First-principles data

titanium ruthenium oxide TiRuO$_{3}$ (R3c), ε$_{biax}$ = -3% in the (0001) plane by DFT (r2SCAN) => strain energy E$_{s}$ 11.89 meV/atom, mean biaxial stress (tension positive) -6.522 GPa
TaSiCSn (Pmm2), ε$_{biax}$ = -1.6% in the (001) plane by PET-OMat-S (machine-learned potential) => strain energy E$_{s}$ 6.488 meV/atom, mean biaxial stress (tension positive) -3.843 GPa
antiperovskite Ca$_{3}$PbO, +1% axial strain in the [110] direction by r2SCAN+rVV10 => strain energy E$_{s}$ 0.904 meV/atom, stress along the uniaxial loading direction (positive for tension) 1.164 GPa
Si$_{5}$GeN$_{8}$ (Cc), shear strain of +4.5% between the [001] and [010] directions by PET-OMAD-S (machine-learned potential) => strain energy E$_{s}$ 7.768 meV/atom, shear stress 5.136 GPa
cadmium aluminum gallium sulfide Cd$_{2}$Al$_{3}$GaS$_{8}$ (C2), (010)-plane biaxial strain: +4.5%, cell clamped out of plane by DFT (r2SCAN) => strain energy E$_{s}$ 23.94 meV/atom, mean biaxial stress (tension positive) 3.623 GPa
ferroelectric lithium tantalate (R3c), -1% axial strain in the [11$\bar{2}$0] direction by DFT (LDA) => strain energy E$_{s}$ 0.699 meV/atom, stress along the uniaxial loading direction (positive for tension) -2.189 GPa
Ge$_{2}$N$_{2}$O (Cmc2$_{1}$), ε$_{biax}$ = -2.4% in the (100) plane by SevenNet-l3i5 (machine-learned potential) => strain energy E$_{s}$ 9.052 meV/atom, mean biaxial stress (tension positive) -4.229 GPa
Cd$_{2}$Zn$_{2}$S$_{3}$Se (P3m1), ε$_{biax}$ = -3% in the (0001) plane by DFT-PBEsol => strain energy E$_{s}$ 14.92 meV/atom, mean biaxial stress (tension positive) -3.436 GPa
Mn$_{2}$SSe (P3m1), ε$_{biax}$ = -0.8% in the (10$\bar{1}$0) plane by PET-OMat-S (machine-learned potential) (remark: not the ground state) => strain energy E$_{s}$ 0.873 meV/atom, mean biaxial stress (tension positive) -0.658 GPa
NiAs-type molybdenum mononitride (P6$_{3}$/mmc), ε$_{biax}$ = -0.5% in the (0001) plane by PET-OMAD-S (machine-learned potential) => strain energy E$_{s}$ 0.896 meV/atom, mean biaxial stress (tension positive) -2.961 GPa
strontium lead titanium oxide SrPbTi$_{2}$O$_{6}$ (P4/mmm), (001)-plane biaxial strain: +2.25%, cell clamped out of plane by DFT-PBE => strain energy E$_{s}$ 13.96 meV/atom, mean biaxial stress (tension positive) 7.947 GPa
In$_{4}$SbAs$_{3}$ (P3m1), ε$_{biax}$ = -1.6% in the (0001) plane by DFT-PBE => strain energy E$_{s}$ 4.971 meV/atom, mean biaxial stress (tension positive) -1.625 GPa